Computed values

compound	system	functional	remark	result
6-layer MoS2 in AbA BcB AbA CaC BcB CaC stacking	sites lettered from the bottom, anions in capitals	optB86b-vdW	not checked against measurements; this method probably binds layers somewhat too strongly	interlayer binding energy per van der Waals gap 25.23 meV Å⁻²
ML HfSe2/ML Al2Se3 vdW heterostructure (Al2Se3 in the polar α-In2Se3 phase)	1×1 on 1×1 cells, the polar layer strained to fit, the polar layer's dipole towards HfSe2, which lies on its fourfold side	optB86b-vdW	not checked against measurements; rough, as the gap is nearly or fully closed; sensitive to the choice of valence shells	interlayer E_bind 21.42 meV Å⁻²; vdW gap d_vdW (atomic plane to atomic plane) 3.130 angstrom
SnSSe(Se-Sn-S)/ZrSe2 on sliding AbC AbC → AbC BcA, SnSSe on top and its atoms listed from the bottom	sites lettered from the bottom, anions in capitals, strained to a common lattice	rev-vdW-DF2	not checked against measurements; sensitive to the choice of valence shells	AbC AbC stacking interlayer binding energy 19.58 meV Å⁻²; energy barrier for sliding out of AbC AbC stacking 27.20 meV per unit cell; sliding barrier per unit area out of AbC AbC stacking 2.218 meV Å⁻²; sliding barrier out of AbC BcA stacking 6.40 meV per unit cell; peak interlayer shear stress out of AbC AbC stacking 423 MPa
5-layer stack of H-MoTe2 in AbA BcB AbA BcB CaC stacking	sites lettered from the bottom, anions in capitals	r²SCAN+rVV10	not checked against measurements	interlayer binding energy per van der Waals gap 21.64 meV Å⁻²; electrostatic potential difference (vacuum above minus vacuum below) -105.8 mV; OOP 2D polarization (positive when pointing up) -0.937 pC/m
5-layer WS2 with stacking sequence (AbA)(BcB)(CbC)(BcB)(AbA)	sites lettered from the bottom, anions in capitals	rev-vdW-DF2	not checked against measurements; this method probably binds layers somewhat too strongly	interlayer binding energy per van der Waals gap 22.71 meV Å⁻²